DFT results

an O vacancy with 2 N in place of 2 O beside it near the interface of amorphous SiO2 on amorphous InGaZnO4, 0.3 Å into the amorphous SiO2 from interface 1; HSE06 hybrid DFT (remark: one site in one model; involves a charge at which two N have bonded as N2 or its anion); integrated spin density in charge state +6: 0.00 Bohr magnetons
Ga vacancy plus 3 H near the interface of Al2SiO5 on GaN(0001), 3.5 Å into the GaN from its (0001) gallium-face interface with Al2SiO5 (interface 1); HSE06 hybrid DFT (remark: one site in one model; its depth differs with its charge); integrated spin density in charge state +2: 0.00 Bohr magnetons
As substituting for Ga near the interface of Al2O3 on In0.5Ga0.5As(110), In0.5Ga0.5As side of interface 2, 9.1 Å in, lower In0.5Ga0.5As (110) face against Al2O3, 4 As first neighbours; HSE06 hybrid DFT (remark: one site in one model); integrated spin density in charge state +1: 1 Bohr magnetons; shortest interatomic distance from the As atom to a bonded neighbor, As, charge state +1: 2.516 Å; Q(As) from IAO analysis, charge state +1: 0.25 e; largest Hirshfeld-projected spin on any one atom, an As atom, charge state +1: 0.18 Bohr magnetons
interstitial H near the orthorhombic Hf0.5Zr0.5O2(100)/amorphous Al2O3 interface, 0.2 Å inside o-Hf0.5Zr0.5O2 from interface #2, 1 O neighbours at charge +1, 1 Al neighbours at charge -1; HSE06 hybrid DFT (remark: one site in one model); integrated spin density in charge state +1: 0.00 Bohr magnetons; length of the shortest bond formed by the H atom, with O, charge state +1: 0.991 Å; Q(H) from IAO analysis, charge state +1: 0.36 e
near-interface Si dangling bond (back bonds to two Si, one O) with S added, HfO2/SiO2 on Si(001), 0.5 Å inside the Si from interface 4, where its bottom (001) surface meets SiO2; HSE06 hybrid DFT (remark: one site in one model; its depth differs with its charge); integrated spin density in charge state -1: 0.00 Bohr magnetons; length of the shortest bond formed by the S atom, with Si, charge state -1: 2.021 Å; Q(S) from IAO analysis, charge state -1: -0.68 e
V_O near the SiO2/4H-SiC(1-100) interface, a-SiO2 side, 1.3 Å from interface 1, site with 2 Si nearest neighbors; HSE06 hybrid DFT (remark: one site in one model; its rebonding leaves an atom further out short of a bond); integrated spin density in charge state +2: 0.00 Bohr magnetons; shortest Si-Si distance across the vacancy in charge state +2: 4.03 Å
O vacancy with 2 H atoms added near the interface between amorphous SiO2 and β-Ga2O3(-201), interface 1, 1.0 Å deep in β-Ga2O3; HSE06 hybrid DFT (remark: one site in one model); integrated spin density in charge state 0: 0.00 Bohr magnetons
V_O with added F near the a-La2O3/a-SiO2 interface, 1.8 Å into the a-La2O3 from interface 1; HSE06 hybrid DFT (remark: one site in one model); integrated spin density in charge state 0: 1 Bohr magnetons; length of the shortest bond formed by the F atom, with La, charge state 0: 2.430 Å; Q(F) from IAO analysis, charge state 0: -0.51 e; largest Hirshfeld-projected spin on any one atom, an La atom, charge state 0: 0.17 Bohr magnetons
near-interface oxygen interstitial in a-Al2O3/ML-MoS2, site 2.1 Å deep on the a-Al2O3 side of interface 1, coordination 1 Al + 1 O for q = +2, 2 Al + 1 H for q = -2; HSE06+D3(BJ) (remark: one site in one model; the defect moves or rebonds away from this site); integrated spin density in charge state -1: 1 Bohr magnetons; length of the shortest bond formed by the O atom, with H, charge state -1: 0.983 Å; Q(O) from IAO analysis, charge state -1: -0.81 e; largest Hirshfeld-projected spin on any one atom, an O atom, charge state -1: 0.65 Bohr magnetons
V_N carrying 2 extra F atoms near the Si2N2O/Si(001) heterointerface, at a depth of 0.2 Å in the Si from interface 1; HSE06 hybrid DFT (remark: one site in one model); integrated spin density in charge state +2: 1 Bohr magnetons; largest Hirshfeld-projected spin on any one atom, an Si atom, charge state +2: 0.51 Bohr magnetons
a W vacancy near the interface of amorphous HfO2 on monolayer WSe2, 3.2 Å into the monolayer WSe2 from interface 1, at a site bonded to 6 Se; HSE06+D3(BJ) (remark: one site in one model); integrated spin density in charge state -1: 1 Bohr magnetons; shortest Se-Se distance across the vacancy in charge state -1: 3.11 Å; largest Hirshfeld-projected spin on any one atom, an W atom, charge state -1: 0.37 Bohr magnetons
an As vacancy with added H near the interface of Al2O3 on Ga-terminated GaAs(001), 1.7 Å into the GaAs from interface 1, the upper cation-terminated (001) face of GaAs against Al2O3; HSE06 hybrid DFT (remark: one site in one model; the passivant doesn't stay bonded at the defect; its depth differs with its charge); integrated spin density in charge state +1: 1 Bohr magnetons; length of the shortest bond formed by the H atom, with O, charge state +1: 1.000 Å; Q(H) from IAO analysis, charge state +1: 0.39 e; largest Hirshfeld-projected spin on any one atom, an Ga atom, charge state +1: 0.22 Bohr magnetons